Computed values

1. non-crystalline In-Ga oxide of metal composition In:Ga = 3:1, O atom (neighbours Ga at 1.91 Å (which has 5 O), In at 2.07 Å (5 O), In at 2.17 Å (5 O); 2.17 Å from the defect) at an O vacancy (charge 0; the missing O was bonded to 3 In and 1 Ga; nearest metals In at 1.8 Å, In at 2.0 Å, Ga at 2.1 Å, In at 2.7 Å and Ga at 3.7 Å): r2SCAN meta-GGA (remark: not checked against measurements; a learned potential made the glass; it may ionize in a larger cell; with the core hole its sign may differ) O 1s XPS binding energy shift (initial-state approximation) referenced to the mean of all O sites in the defect-free film 0.28 eV, initial-state oxygen 1s core-electron binding energy minus that of the same atom without the defect 0.34 eV
2. amorphous Ga-Zn oxide (Ga:Zn = 2:1), O atom (bonded to 2 Ga and 2 Zn; 2.84 Å from the defect) at interstitial H (charge -1; as a hydroxyl; nearest metals Zn at 2.3 Å, Ga at 2.4 Å, Ga at 2.5 Å, Ga at 2.7 Å and Ga at 2.8 Å): r2SCAN meta-GGA (remark: not checked against measurements; a learned potential made the glass; metals trap two of the electrons; includes a lasting rearrangement of the glass; without the cell's charged background, about 0.2 eV higher per unit of positive charge; with the core hole its sign may differ) O 1s XPS binding energy shift (initial-state approximation) referenced to the mean of all O sites in the defect-free film 0.34 eV, initial-state oxygen 1s core-electron binding energy minus that of the same atom without the defect 0.00 eV
3. In<sub>2</sub>O<sub>3</sub> in the amorphous phase, O atom (bonded to 3 In; 3.21 Å from the defect) at an O vacancy holding one H (charge +1; as H on metal; the missing O was bonded to 4 In; nearest metals In at 2.1 Å, In at 2.1 Å, In at 2.4 Å, In at 2.5 Å and In at 3.5 Å): r2SCAN meta-GGA (remark: not checked against measurements; a learned potential made the glass; without the cell's charged background, about 0.2 eV higher per unit of positive charge; with the core hole its sign may differ) O 1s XPS binding energy shift (initial-state approximation) referenced to the mean of all O sites in the defect-free film 0.29 eV, initial-state oxygen 1s core-electron binding energy minus that of the same atom without the defect 0.07 eV
4. non-crystalline In-Ga oxide of metal composition In:Ga = 1:5, O atom (bonded to 1 In and 2 Ga; 2.92 Å from the defect) at an O vacancy holding one H (charge +1; as H on metal; the missing O was bonded to 3 Ga; nearest metals Ga at 1.8 Å, Ga at 2.0 Å, Ga at 2.1 Å, Ga at 3.1 Å and Ga at 3.6 Å): r2SCAN meta-GGA (remark: not checked against measurements; a learned potential made the glass; without the cell's charged background, about 0.2 eV higher per unit of positive charge; with the core hole its sign may differ) O 1s XPS binding energy shift (initial-state approximation) referenced to the mean of all O sites in the defect-free film -0.19 eV, initial-state oxygen 1s core-electron binding energy minus that of the same atom without the defect -0.07 eV
5. amorphous In-Ga oxide (In:Ga = 2:1), O atom (bonded to 3 In and 1 Ga; 3.95 Å from the defect) at interstitial H (charge -1; as a hydroxyl; nearest metals Ga at 2.5 Å, In at 2.6 Å, In at 2.7 Å, Ga at 2.8 Å and In at 3.5 Å): r2SCAN meta-GGA (remark: not checked against measurements; a learned potential made the glass; it may ionize in a larger cell; metals trap two of the electrons, and in HSE06 such forms are almost never as stable as charge +1; without the cell's charged background, about 0.2 eV higher per unit of positive charge; with the core hole its sign may differ) O 1s XPS binding energy shift (initial-state approximation) referenced to the mean of all O sites in the defect-free film 0.08 eV, initial-state oxygen 1s core-electron binding energy minus that of the same atom without the defect -0.05 eV
6. non-crystalline In-Zn oxide of metal composition In:Zn = 5:1, O atom (neighbours In at 2.11 Å (which has 5 O), In at 2.12 Å (5 O), In at 2.23 Å (6 O), In at 2.27 Å (6 O); 3.8 Å from the defect) at an O vacancy (charge +2; the missing O was bonded to 3 In; nearest metals In at 1.9 Å, In at 2.1 Å, In at 3.0 Å, In at 3.6 Å and In at 3.7 Å): r2SCAN meta-GGA (remark: not checked against measurements; a learned potential made the glass; includes a lasting rearrangement of the glass; without the cell's charged background, about 0.2 eV higher per unit of positive charge; with the core hole its sign may differ) O 1s XPS binding energy shift (initial-state approximation) referenced to the mean of all O sites in the defect-free film -0.06 eV, initial-state oxygen 1s core-electron binding energy minus that of the same atom without the defect -0.59 eV
7. amorphous InGaZnO_x (In/Ga/Zn molar ratio 3/2/1), O atom (bonded to 1 In, 1 Ga and 1 Zn; 3.98 Å from the defect) at an O vacancy (charge 0; the missing O was bonded to 2 In, 1 Ga and 1 Zn; nearest metals Zn at 1.5 Å, Ga at 1.7 Å, In at 2.2 Å, In at 2.7 Å and In at 3.2 Å): r2SCAN meta-GGA (remark: not checked against measurements; a learned potential made the glass; with the core hole its sign may differ) O 1s XPS binding energy shift (initial-state approximation) referenced to the mean of all O sites in the defect-free film -0.20 eV, initial-state oxygen 1s core-electron binding energy minus that of the same atom without the defect -0.03 eV
8. Ga<sub>2</sub>O<sub>3</sub> in the amorphous phase, O atom (bonded to 3 Ga; 2.80 Å from the defect) at interstitial H (charge +1; as a hydroxyl; nearest metals Ga at 2.5 Å, Ga at 2.5 Å, Ga at 2.8 Å, Ga at 2.9 Å and Ga at 3.2 Å): r2SCAN meta-GGA (remark: not checked against measurements; a learned potential made the glass; includes a lasting rearrangement of the glass; without the cell's charged background, about 0.2 eV higher per unit of positive charge; with the core hole its sign may differ) O 1s XPS binding energy shift (initial-state approximation) referenced to the mean of all O sites in the defect-free film 0.10 eV, initial-state oxygen 1s core-electron binding energy minus that of the same atom without the defect 0.17 eV
9. non-crystalline Ga-Zn oxide of metal composition Ga:Zn = 1:1, O atom (bonded to 2 Ga and 1 Zn; to 3 Ga and 1 Zn without the defect; 1.86 Å from the defect) at an O vacancy (charge +2; the missing O was bonded to 2 Ga and 1 Zn; nearest metals Ga at 1.6 Å, Ga at 2.0 Å, Zn at 2.0 Å, Zn at 3.0 Å and Zn at 3.4 Å): r2SCAN meta-GGA (remark: not checked against measurements; a learned potential made the glass; includes a lasting rearrangement of the glass; without the cell's charged background, about 0.2 eV higher per unit of positive charge; with the core hole its sign may differ) O 1s XPS binding energy shift (initial-state approximation) referenced to the mean of all O sites in the defect-free film 0.19 eV, initial-state oxygen 1s core-electron binding energy minus that of the same atom without the defect -0.33 eV
10. non-crystalline In-Zn oxide of metal composition In:Zn = 2:1, O atom (bonded to 3 In and 1 Zn; to 4 In and 1 Zn without the defect; 2.65 Å from the defect) at interstitial H (charge -1; as a hydroxyl; nearest metals Zn at 2.3 Å, In at 2.5 Å, In at 2.7 Å, In at 2.8 Å and In at 2.9 Å): r2SCAN meta-GGA (remark: not checked against measurements; a learned potential made the glass; it may ionize in a larger cell; metals trap two of the electrons, and in HSE06 such forms are almost never as stable as charge +1; without the cell's charged background, about 0.2 eV higher per unit of positive charge; with the core hole its sign may differ) O 1s XPS binding energy shift (initial-state approximation) referenced to the mean of all O sites in the defect-free film 0.13 eV, initial-state oxygen 1s core-electron binding energy minus that of the same atom without the defect 0.05 eV
11. amorphous In-Ga-Zn oxide (In:Ga:Zn = 4:1:1), O atom (bonded to 3 In and 1 Ga; 3.14 Å from the defect) at an O vacancy holding one H (charge +1; as H on metal; the missing O was bonded to 2 In and 1 Ga; nearest metals Ga at 1.7 Å, In at 2.4 Å, In at 2.6 Å, In at 3.3 Å and In at 3.6 Å): r2SCAN meta-GGA (remark: not checked against measurements; a learned potential made the glass; without the cell's charged background, about 0.2 eV higher per unit of positive charge; with the core hole its sign may differ) O 1s XPS binding energy shift (initial-state approximation) referenced to the mean of all O sites in the defect-free film 0.44 eV, initial-state oxygen 1s core-electron binding energy minus that of the same atom without the defect 0.19 eV
12. amorphous InGaZnO_x (In/Ga/Zn molar ratio 2/3/1), O atom (bonded to 1 In, 2 Ga and 1 Zn; 3.43 Å from the defect) at interstitial H (charge +1; as a hydroxyl; nearest metals Zn at 2.5 Å, Ga at 2.6 Å, In at 2.6 Å, In at 2.7 Å and In at 2.7 Å): r2SCAN meta-GGA (remark: not checked against measurements; a learned potential made the glass; without the cell's charged background, about 0.2 eV higher per unit of positive charge; with the core hole its sign may differ) O 1s XPS binding energy shift (initial-state approximation) referenced to the mean of all O sites in the defect-free film 0.13 eV, initial-state oxygen 1s core-electron binding energy minus that of the same atom without the defect 0.12 eV